Formula; Symmetry; System; Functional; Result; measured
Li5Ag4; I4/mmm; -; r²SCAN; "density 5.25 g/cm³; energy above competing phases 12 meV/atom; cohesive energy 2.30 eV/atom; states at Fermi level 0.27 per eV per atom"; -
L21 Mn2VSi; -; -; r²SCAN; "density 7.03 g/cm³; energy above competing phases -22 meV/atom; cohesive energy 4.35 eV/atom; states at Fermi level 0.44 per eV per atom"; -
Sr3V2O8; R-3m; -; r²SCAN; "density 4.48 g/cm³; energy above competing phases -89 meV/atom; cohesive energy 5.99 eV/atom"; -
Rb16K7TlRh8Cl48; P-3m1; -; HSEsol; "density 2.81 g/cm³; energy above competing phases 5 meV/atom"; -
Cr2UO6; P-31m; -; r²SCAN; "density 7.29 g/cm³; energy above competing phases -18 meV/atom; cohesive energy 6.09 eV/atom"; Cr2UO6 (phase not stated): density = 7.31 g/cm³ (calculated from X-ray cell, powder X-ray diffraction)
LiPdZn4; Cmcm; -; r²SCAN+rVV10; "density 7.61 g/cm³; energy above competing phases 11 meV/atom; cohesive energy 2.45 eV/atom; states at Fermi level 0.24 per eV per atom"; -
K2MgSnO4; I-4; -; r²SCAN; "density 3.52 g/cm³; energy above competing phases 48 meV/atom; cohesive energy 4.29 eV/atom"; -
BaPt2SnBi; P2_1/m; -; r²SCAN; "density 11.22 g/cm³; energy above competing phases -11 meV/atom; cohesive energy 4.58 eV/atom; states at Fermi level 0.42 per eV per atom"; -
Hg3Cd8OsSe12; P1; no spin; r²SCAN+rVV10; "density 6.53 g/cm³; cohesive energy 2.65 eV/atom; states at Fermi level 0.045 per eV per atom"; -
Th2HTe3; Pnma; -; r²SCAN; "density 8.70 g/cm³; energy above competing phases -1 meV/atom; cohesive energy 4.80 eV/atom; states at Fermi level 0.43 per eV per atom"; -
Nb3S5; P1; -; r²SCAN+rVV10; "density 5.02 g/cm³; energy above competing phases -21 meV/atom; cohesive energy 5.80 eV/atom; states at Fermi level 0.08 per eV per atom"; -
W2O5; Cmmm; -; r²SCAN; "density 8.05 g/cm³; energy above competing phases 67 meV/atom; cohesive energy 6.47 eV/atom; states at Fermi level 0.16 per eV per atom"; -
Mg56Si7N48Te; F222; -; r²SCAN; "density 3.05 g/cm³; energy above competing phases 139 meV/atom; cohesive energy 4.10 eV/atom"; -
Tl2ZrTe3; P21/m; -; r²SCAN+rVV10; "density 7.39 g/cm³; energy above competing phases -5 meV/atom; cohesive energy 3.75 eV/atom"; -
Mg16Nb31SbO96; P1; -; r²SCAN; "density 5.01 g/cm³; energy above competing phases 3 meV/atom; cohesive energy 6.44 eV/atom"; -
CaCdO2; Pnma; -; r²SCAN; "density 5.61 g/cm³; energy above competing phases 99 meV/atom; cohesive energy 4.36 eV/atom"; -